Simulation summary

Within r2SCAN+rVV10, AlCuTi₂ [No. 47] is found to have an electronic density of states near the Fermi level (within about 0.2 eV) of 0.780 states/eV per atom.

Co₂Fe₂Mn₃ [No. 69] (+1.6% uniaxial strain along [001]) was studied in DFT-r2SCAN, where its electronic density of states near the Fermi level (within about 0.2 eV) equals 0.625 states/eV per atom, its spin polarization near the Fermi level equals -52.32 %, its maximum site-projected spin moment equals 3.690 μ_B, its strain-induced change in total energy equals 2.085 meV atom⁻¹ and its σ_uniaxial (tensile > 0) equals 3.255 GPa.

Within DFT-PBEsol, Pt₃W [No. 166] is found to have an electronic density of states near the Fermi level (within about 0.2 eV) of 0.782 states/eV per atom, a Voigt–Reuss–Hill shear modulus of 83.08 GPa, a Hill Young's modulus EH of 227.7 GPa, a C11 of 422.0 GPa, a C12 of 288.1 GPa and a C13 of 176.1 GPa.

Within DFT-r2SCAN, Pt₆Sr₂Si [No. 12] (+3% uniaxial strain along [100], other dimensions held) is found to have an electronic density of states near the Fermi level (within about 0.2 eV) of 0.309 states/eV per atom, a strain-induced change in total energy of 10.98 meV atom⁻¹ and a σ_uniaxial (tensile > 0) of 6.089 GPa.

Within BEEF-vdW, Ni₂Co [No. 164] is found to have an electronic density of states near the Fermi level (within about 0.2 eV) of 1.265 states/eV per atom, an avg. Fermi velocity vF of 2.917 10⁵ m/s, a spin polarization near the Fermi level of -75.72 % and a maximum site-projected spin moment of 1.744 μ_B.

CuPt₃Co₃ [No. 8] (+4.5% shear strain between [001] and [010]) was studied in DFT-r2SCAN, where its electronic density of states near the Fermi level (within about 0.2 eV) equals 0.705 states/eV per atom, its spin polarization near the Fermi level equals -58.58 % and its maximum site-projected spin moment equals 2.092 μ_B.

Bi₃InNi₂ [No. 38] (on the lattice of Ag2InBi3) was studied in DFT-PBEsol, where its electronic density of states near the Fermi level (within about 0.2 eV) equals 0.823 states/eV per atom.

Within DFT-PBEsol, Zr₄C₂PSe [No. 187] (on the lattice of Ti4C2PSe) is found to have an electronic density of states near the Fermi level (within about 0.2 eV) of 0.356 states/eV per atom, a Voigt–Reuss–Hill shear modulus of 172.4 GPa, a Hill Young's modulus EH of 451.6 GPa, a C11 of 518.7 GPa, a C12 of 288.7 GPa and a C13 of 336.9 GPa.

Within r2SCAN+SOC, VCo₂Si₂ [No. 139] (remark: doubtful: a missing or small moment may come from starting with too little spin, or none) is found to have an electronic density of states near the Fermi level (within about 0.2 eV) of 0.585 states/eV per atom.

Within DFT-PBEsol, Co₄IrTa [No. 216] (-0.75% biaxial strain in the (001) plane) is found to have an electronic density of states near the Fermi level (within about 0.2 eV) of 1.658 states/eV per atom, a spin polarization near the Fermi level of -55.68 %, a maximum site-projected spin moment of 1.222 μ_B, a magnetocrystalline anisotropy per atom (positive favours an easy axis over an easy plane) of -0.026 meV atom⁻¹, a magnetocrystalline anisotropy energy per unit volume (positive values favor an easy axis) of -0.348 MJ/m³ and an orbital part of the moment on the most strongly magnetic element of 0.051 μ_B.

Within MS-B86bl, Rh₂UGe₂ [No. 129] (remark: not the ground state) is found to have an electronic density of states near the Fermi level (within about 0.2 eV) of 1.770 states/eV per atom, a spin polarization near the Fermi level of 68.09 % and a maximum site-projected spin moment of 2.030 μ_B.

Within DFT-PBEsol, cobalt mononitride (CoN) [No. 216] is found to have an electronic density of states near the Fermi level (within about 0.2 eV) of 0.719 states/eV per atom and an avg. Fermi velocity vF of 4.985 10⁵ m/s.